Computed values

H interstitial near the amorphous ZrO2/amorphous Al2O3 interface, d = 4.7 Å from interface 2 into a-Al2O3, bonding: 1 O (q = +1), 2 Al (q = -1) | TASK (remark: one site in one model; one charge is only metastable; its depth differs with its charge; the same calculation in HSE06 missed its lab check) | (+1/0) charge transition level above the a-ZrO2 VBM: 5.01 eV